- β-phase Si$_3$N$_4$ (0001) surface with areal densities of 6.0 NH$_2$/nm² and 6.0 NH/nm², band of the N-H stretch of hydrogen-bonded NH bonded to two Si (the lower in wavenumber of 2 such; one mode per cell) at the reacting site after the step N-H* + SiCl4 → N-SiCl3* + HCl, simulation cell of 1.5 nm²: GGA-PBEsol (remark: the product may have lower forms) mean length of the stretching bonds 1.069 Å
- α-cristobalite SiO2(101) with 4.9 single silanols per nm², band of the antisymmetric N-H stretch of NH2 bonded to Hf (one mode per cell) at the reacting site after the step O-HfI3* + NH3 → O-HfI2(NH2)* + HI (earlier: HfI4 binds at O-H and loses I as HI), 1.6 nm² cell: rev-vdW-DF2 (remark: the product may have lower forms) mean length of the stretching bonds 1.024 Å
- amorphous InGaZnO4 with 6.9 OH per nm², band of the symmetric Mo-O stretch of O bonded to Mo (one mode per cell) at the reacting site before the step O-MoO2Cl* + H2O → O-MoO2(OH)* + HCl (earlier: MoO2Cl2 binds at O-H and loses Cl as HCl), 1.2 nm² cell: GGA-PBEsol (remark: one small patch, and a learned potential made the glass) mean length of the stretching bonds 1.704 Å
- dimerized Si(100) slab (2×1 reconstruction, one terminal H per dimer atom), band of the antisymmetric C-H stretch of CH3 bonded to O (4 modes per cell) at the reacting site after the step Si-H* + SiPh(OMe)3 → Si-SiPh(OMe)2* + MeOH, simulation cell of 1.2 nm²: GGA-PBEsol (remark: the product may have lower forms) mean length of the stretching bonds 1.105 Å